According to HSE06 hybrid DFT, ordered Sc<sub>0.25</sub>Ga<sub>0.5</sub>Al<sub>0.25</sub>N in P2/m, monoclinic has a calculated band-gap energy of 2.6 eV.
At the r2SCAN meta-GGA level, CaNi<sub>3</sub>Sc<sub>2</sub> in P4/mmm, tetragonal shows a mass per unit volume of 5.012 g/cc, a mean NN distance of 2.718 Å, a lattice constant a of 3.208 Å, a cell parameter along the c axis of 9.851 Å and an average Ni-site bond length (first coordination sphere) of 2.938 Å.